Formula; Space group; Method; Calculated energy band gap [eV]
CuYOTe; P4/nmm, #129; PBEsol; 1.31